r²SCAN on a learned potential's geometries predicts that an added fluorine atom in amorphous W2C (averaged over cells) (remark: the search's rougher settings may have chosen the wrong site or path; the chain of hops may not join up in DFT; an unconverged hop may be higher; a learned potential made the glass) has a mean hop length along the easiest endless path of 1.5 Å.